- 3C-AlN, uniaxial strain ∥ [110]: -3%: GW (G₀W₀@HSE06) calculated bandgap 5.1 eV; vs experimental value: unstrained AlN (zincblende, F-43m): band gap 5.34 eV
- tetragonal Rh4Zr4Zn3Mg in I4mm, uniaxial strain ∥ [001]: -2.4%: HSE06 calculated bandgap 0.0 eV
- orthorhombic ZnCd2SnO4 in Imma: LDA calculated bandgap 0.0 eV
- CsNaPdH2 in I4mm, +1.5% biaxial strain in the (001) plane, other dimensions held: HSE12s calculated bandgap 0.8 eV
- orthorhombic NbRbSe3 in Cmc21, ε_biax = +2% in the (001) plane, all other strains zero: AM05 (remark: doubtful: the gap is so narrow that the bands may be crossed or inverted) calculated bandgap 0.1 eV
- hexagonal Sc3LuB8 in P6/mmm: HISS calculated bandgap 0.0 eV
- orthorhombic InAg2 in Cmcm: PBEsol+SOC calculated bandgap 0.0 eV
- orthorhombic PdTl2Cl3Br in Amm2, uniaxial strain ∥ [001]: -0.8%: PBEsol calculated bandgap 0.7 eV
- tetragonal AgCuHf in I4mm: HSE12s calculated bandgap 0.0 eV
- hexagonal Ni2La2SiP in P-6m2: HSE06 calculated bandgap 0.0 eV
- tetragonal ReRb2CsO4 in I-4, ε_biax = +2.4% in the (001) plane, all other strains zero: HSE06 calculated bandgap 3.2 eV
- hexagonal W3Se2Te4 in P-6m2, uniaxially strained by -2.4% along [0001], zero transverse strain: MS2 calculated bandgap 0.4 eV
- monoclinic KFr2IBr2 in C2/m: mBEEF calculated bandgap 4.5 eV
- orthorhombic ZnIrPt2 in Cmmm: HSE06 calculated bandgap 0.0 eV
- SnPb3C2Ge2 in Pmm2, +1.6% biaxial strain in the (001) plane: HSE06 calculated bandgap 0.0 eV
- hexagonal VSe in P-6m2: HSE06 calculated bandgap 0.0 eV